First-principles data

compound	symmetry	case	functional	remark	result
Σ5 (310)[001] symmetric tilt grain boundary in θ-CuAl2	-	-	DFT (PBEsol)	not checked against measurements	σGB (grain boundary energy) 0.285 J m-2
hydroxylated β-Ga2O3(010) (starting terminal/bridging OH = 5.8/5.8 nm⁻²) with F substituting for OH at a coverage of 11.6 F nm⁻²	-	cell area 1.37 nm²	RPBE//r2SCAN+rVV10	a rebuilt layer, which a real surface needn't reach	change in vacuum level on surface modification, aligned to the potential in the slab interior 2.62 eV
the product complex of the gas-phase ligand exchange BBr3 + AlCl3 → BBr2Cl + AlBrCl2	-	singlet	PW6B95-D3(BJ)//ωB97X-D3(BJ)	not checked against measurements	relative enthalpy at 298 K (vs. separated reactants) -46.0 kJ mol⁻¹
(001) CuCl2 surface	-	reaction Cu* + 2 Cl* + 2 NH3(g) → Cu vacancy + CuCl2(NH3)2(g) at a top Cu atom (originally bonded to 4 Cl), cell area 1.67 nm²	r2SCAN+rVV10	not checked against measurements; a lower magnetic state may exist	overall ΔE per removed atom 1.17 eV
C at the Σ7 (321)[-111] symmetric tilt grain boundary in fcc Ir	-	one solute atom per 0.83 nm²	DFT (r2SCAN)	not checked against measurements	surface segregation energy from an interstitial site in bulk Ir, solute at its most stable site on either fracture surface (negative if bound) -2.61 eV
clean (111) facet of Cu	-	inhibitor layer of butyltrihydroxysilane (bound by Si(nBu)(OH)3 → SiC4H11O3* + ½ H2), supercell area of 1.48 nm²	optB88-vdW//r2SCAN+rVV10	r2SCAN+rVV10 missed its lab check on layers' densities and losses	maximum coverage before sites run out or added molecules gain over 0.5 eV less than the first 5.4 molecules per nm²
a-Al2O3 slab with 7.2 surface OH per nm²	-	reaction MoF6 → MoF5* + F* at a full inhibitor layer of ethanol (bound by EtOH + OH* → C2H5O* + H2O; 5.4 per nm²), less one molecule per cell,, 1.11 nm² slab cell, gas phase at 10 Pa	transition-state theory on r2SCAN+rVV10	not checked against measurements; one patch of a glass that a learned potential made; the slab has a lower form; with estimated vibrations	base-10 logarithm of the Arrhenius A factor for reaction from the adsorbed precursor state in s⁻¹ at 400 °C 13.2; log10 of the rate constant from the adsorbed state in s⁻¹ at 400 °C 3.3
an O vacancy in amorphous InGaZnO4 of low density (5.24 g/cm³)	-	168-atom sample no. 2, Fermi level at the conduction band minimum, against ½O2	hybrid DFT (HSE06)	a learned potential made the glass; not checked against measurements	minimum formation energy among the sites for charge +2 2.23 eV; minimum formation energy among the sites for charge 0 2.03 eV
amorphous In-Ga-O with In:Ga = 2:1	-	O atom (bonded to 2 In and 1 Ga; 3.47 Å from the defect) at an O vacancy (charge 0; the missing O was bonded to 2 In and 1 Ga; nearest metals In at 1.5 Å, In at 1.8 Å, Ga at 1.9 Å, Ga at 3.5 Å and In at 3.6 Å)	LAK on r2SCAN geometries	such values missed their lab check; a learned potential made the glass	¹⁷O QCC (C_Q) 5.40 MHz
monolayer MoS2, with one top S in 16 missing	-	etch step SF6(g) → F (on 3 Mo) + SF5 (near the surface, with no covalent bond to it), where the SF5 is held as an anion (SF6 breaking its S-F bond), in-plane cell area of 1.40 nm²	r2SCAN+rVV10	its k-points omit Γ, so the gap may be too wide	vacuum-referenced highest occupied eigenvalue of the slab prior to the step -6.07 eV; E_LUMO − E_vac of the slab before reaction -4.85 eV
gaseous Ga(iPr)2⁻	-	singlet, anion of: diisopropylgallium	ωB97X-D3(BJ)	-	charge on the Ga atom from Hirshfeld population analysis (HPA) -0.14 e; Hirshfeld charge on each isopropyl ligand -0.43 e
O_i near the a-SiO2/a-InGaZnO4 interface	-	distance to interface 2 = 3.0 Å, in a-InGaZnO4, local coordination 1 In + 1 O at q = +1, 3 In at q = -2	TASK	one site in one model; includes a wider rearrangement of the stack; the same calculation in HSE06 missed its lab check	defect effective U parameter centered on charge state 0 1.56 eV
Hf0.5Zr0.5O2:(Sc,P) in the polar Pca2₁ phase, on 3.12% and 3.12% of cation sites respectively	-	stress-free, one Hf15Zr15ScPO64 SQS, monodomain, 1 = long axis, 3 = polarization direction with fluorite as the nonpolar reference	DFT (r2SCAN)	not checked against measurements	elastic tensor component C44 85 GPa; elastic tensor component C55 74 GPa; elastic tensor component C66 112 GPa
intermetallic ZrPtGa	P-62c	relaxed using the r2SCAN functional	DFT (PBEsol)	-	(ρ₀λ)_a, constant mean free path 86.0 ×10⁻¹⁶ Ω m²; resistivity–mean free path product for transport along c, constant-λ approximation 16.9 ×10⁻¹⁶ Ω m²; ρ·λ (constant-MFP model, with ρ taken as 3/Tr σ) 36.5 ×10⁻¹⁶ Ω m²
monoclinic hafnium(IV) oxide	-	F_O-N_i pair, charge +1, spin 1/2, on the O site with 3 Hf at a mean 2.08 Å, about C1 symmetry, nucleus: Hf with 6 O at 2.11 to 2.21 Å, 1 N at 2.20 Å and 1 F at 2.26 Å, 2.2 Å from the atom with the most spin	r2SCAN on HSE06 geometries	this charge is never the stable one	atomic spin population (Voronoi partitioning) -0.005 electrons
one Sb atom filling a single W vacancy 3.1 Å beneath the Si-terminated (112) facet of tetragonal-phase WSi2	-	-	RPBE on rescaled rev-vdW-DF2 geometries	the same calculation in rev-vdW-DF2 missed its lab check on pure metals; metastable, as a structure with a displaced host atom lies over 1 eV lower	E_form(Sb_W) with respect to SbH3(g) − 3/2 H2(g) and solid W 3.13 eV; E_seg (vs. equivalent site 5.1 Å deep, negative when this site is preferred) -0.98 eV